Calculated properties

## Sc$_3$Cu$_4$Si$_4$ (#71), r2SCAN structure, axes a < b < c
PBEsol + Boltzmann transport with a constant relaxation time results
remark: the same calculation in r2SCAN missed its lab check on Hall coefficients for a constant mean free path; a component's sign depends on the scattering that is assumed; so anisotropic that a polycrystal's value can lie far from the mean
ordinary low-field Hall coefficient R$_H$ for B ∥ a at 295 K (negative for electrons): 5.65 ×10⁻¹⁰ m³/C
ordinary Hall coefficient R$_0$ at 295 K in a weak field parallel to b (negative for electron-like carriers): -2.80 ×10⁻¹⁰ m³/C
ordinary Hall resistivity per unit field ρ$_H$/B at 295 K for weak B along c (negative for electron-like conduction): 10.3 ×10⁻¹⁰ m³/C
ordinary ⟨R$_H$⟩ (295 K, B → 0, orientation average): 4.39 ×10⁻¹⁰ m³/C

## atomic Cl adsorbed on hydroxylated MgO(111), with 13.1 bridging OH per nm², coverage 1.09 per nm²
r²SCAN+rVV10 results
remark: the gap nearly closes, so it's sensitive to the cell and method
shortest O-H···Cl hydrogen bond length, from surface H to acceptor Cl: 2.25 Å

## amorphous Si$_3$N$_4$ surface with 4.3 NH$_2$ nm⁻² and 4.3 NH nm⁻², reaction RuO4 → RuO4* (in which the surface's Si-N bond parts) at a full inhibitor layer of methanesulfonic acid (bound by MeSO3H + NH2* → CH3SO3* + NH3; 3.4 per nm²), less one molecule per cell,, 1.16 nm² cell, gas at 10 Pa
transition-state theory on optB88-vdW//r²SCAN+rVV10 results
remark: not checked against measurements; a structure isn't fully relaxed; from a constrained structure, not a true saddle; its edge-sharing tetrahedra may be unusually reactive; one patch of a glass that a learned potential made; the final products' energy is unknown; the slab has a lower form; with estimated vibrations
log10 of net reaction events per site per second at 150 °C, disregarding competing reactions: -34.2
log10 of net reaction events per site per second at 250 °C, disregarding competing reactions: -27.5
log10 of net reaction events per site per second at 350 °C, disregarding competing reactions: -22.9

## a-InGaZnO$_4$ at a low density of 5.53 g/cm³, O atom (bonded to 3 Ga; to 1 In and 3 Ga without the defect; 3.71 Å from the defect) at an O vacancy holding one H (charge +1; as H on metal; the missing O was bonded to 3 Ga and 1 Zn; nearest metals Ga at 2.1 Å, Zn at 2.2 Å, Ga at 2.4 Å, Ga at 2.5 Å and Ga at 3.1 Å)
HSE06 on r²SCAN geometries results
remark: such values missed their lab check; a learned potential made the glass; the structure isn't a minimum in HSE06
¹⁷O C_Q: 4.87 MHz

## the reaction tmm* → CH2C(CH)CH2* + H* on Mo/N-terminated β-Mo2N(001), tmm: trimethylenemethane
r²SCAN+rVV10//rev-vdW-DF2 results
remark: the same calculation in rev-vdW-DF2 missed its lab check; the program warned about an electronic state
forward barrier E$_a$,fwd, referenced to the adsorbed reactant: 0.62 eV

## wurtzite GaN with Mg on 8.33% of the cation sites and Ti on 8.33% of the cation sites, (0001) film at -2% biaxial strain, one quasi-random Ga40Mg4Ti4N48 cell
LDA results
remark: the same calculation in r2SCAN+rVV10 missed its lab check
ε$_∞$,⊥: 5.85
ε∞ (E ∥ c): 6.25

## hydroxylated ($\bar{1}$11) surface of monoclinic HfO$_2$ with 2.3 terminal and 2.3 bridging OH groups per nm², F atom (bonded to Hf of the surface) of intact adsorbed ClF3, coverage 0.76 per nm²
r²SCAN ΔSCF on r²SCAN+rVV10 geometries results
remark: not checked against measurements; partly dissociated, with a bond stretched by over 18%; at best metastable, as a reacted form is lower; less sure, as electrons probably drifted into a level that the hole pulls down
F 1s CLS (ref. F bonded to Cl in ClF$_3$ gas, heavy-neighbour distance 1.71 Å): -2.90 eV
final-state (screening) part of the F 1s shift (relative to F bonded to Cl in gaseous ClF3, 1.71 Å from its heavy neighbour): -1.98 eV

## methylated amorphous SiO$_2$ as a model for SiOCH, with 2.8 Si–CH$_3$ nm⁻² and 1.4 OH nm⁻², reaction O-H* + Si3H8 → O-SiH(SiH3)2* + H2, 1.45 nm² cell, gas at 10 Pa
transition-state theory on HSE06-D3(BJ)//r²SCAN+rVV10 results
remark: r2SCAN+rVV10 missed its lab check on sticking probabilities; one patch of a glass that a learned potential made; the slab may have a lower form
log10 of net reaction events per site per second at 150 °C, disregarding competing reactions: -11.8
log10 of net reaction events per site per second at 250 °C, disregarding competing reactions: -9.7
log10 of net reaction events per site per second at 350 °C, disregarding competing reactions: -8.2
log10 of net reaction events per site per second at 450 °C, disregarding competing reactions: -7.1

## gas-phase reaction SnMe3(iBu) → SnHMe3 + Me2C=CH2
PBE0-D3(BJ) results
imaginary frequency of the transition state (absolute value): 813 1/cm
breaking C-H bond length in the transition state: 1.806 Å
breaking Sn-C bond length in the transition state: 2.447 Å
forming Sn-H bond length in the transition state: 1.946 Å

## Mo$_3$Si (#223), F$_\text{i}$ defect, most stable site, F next to 1 Si and 3 Mo, F taken from F2 gas
r2SCAN results
remark: not checked against measurements
solution energy without ZPE correction: 1.96 eV
solution energy E$_{sol}$ including zero-point energy: 2.01 eV

## clean Cu(111), ordered monolayer of the sulfonic acid C10H5F17O3S (R-SO3H → RSO3* + ½ H2, R = 1H,1H,2H,2H-perfluorodecyl), 3.04 molecules per nm², 1 per cell
optB88-vdW on rev-vdW-DF2 geometries results
remark: this kind of calculation missed its lab check; such changes were mostly too negative; noisy by about 0.05 eV
work-function modification Δϕ due to the coating: 0.01 eV

## lanthanum and tantalum co-doped tetragonal-phase HfO$_2$ (P42/nmc), at 6.25% and 6.25% of cation sites, respectively, stress-free, one quasi-random Hf28La2Ta2O64 cell
r²SCAN+rVV10 results
remark: the tetragonal cell is distorted, and is tetragonal only on average
ECN of La: 7.5
average first-shell bond length of La: 2.412 Å
ECN of Hf: 6.5
average first-shell bond length of Hf: 2.131 Å
ECN of Ta: 5.7
average first-shell bond length of Ta: 2.002 Å

## Co(C$_2$H$_4$)Cl* → CoCl* + C$_2$H$_4$* on Al/Co-terminated CoAl(110)
harmonic transition-state theory on r²SCAN+rVV10//rev-vdW-DF2 results
remark: the same calculation in rev-vdW-DF2 missed its lab check on barriers; the energy of spin polarization is rev-vdW-DF2's; may be too high, as its change with spin is borrowed; the slab's lower magnetic state isn't used
log10 of the rate constant of the forward reaction in s⁻¹ at 200 °C: 6.7
log10 of the rate constant of the forward reaction in s⁻¹ at 300 °C: 8.0
log10 of the rate constant of the forward reaction in s⁻¹ at 400 °C: 8.8

## one Rh atom adsorbed on the bare (0001) surface of α-Al$_2$O$_3$
rev-vdW-DF2 results
remark: the same calculation in r2SCAN+rVV10 missed its lab check on metal adatoms
energy change on adsorbing an isolated atom on the surface (negative if bound): -2.299 eV

## ABC-type thermal ALD of Ir on Ir(111) (A = IrH(PF$_3$)$_4$, B = O$_2$, C = H$_2$), doses: 10 Pa for 2 s then 100 Pa for 10 s then 100 Pa for 10 s, with 5 s purges
a mean-field microkinetic model on r²SCAN+rVV10//rev-vdW-DF2 (worse than guessing on published processes) results
remark: this model missed its lab check; unlimited, CVD-like growth from an endless supply of gas; not yet steady
net Ir atom uptake per ALD cycle at 200 °C: 0.72 atoms/nm²

## clean W(110), (cyclopentadienyl)tris(dimethylamido)hafnium adsorbed on a full inhibitor layer of aniline (bound by aniline → C6H6N* + ½ H2; 2.0 per nm²), 1.48 nm² cell, gas at 10 Pa
transition-state theory on optB88-vdW//r²SCAN+rVV10 results
remark: not checked against measurements; its electronic state is in doubt; with estimated vibrations
log10 θ$_{eq}$ of the intact molecule at 250 °C, neglecting reactions: -4.4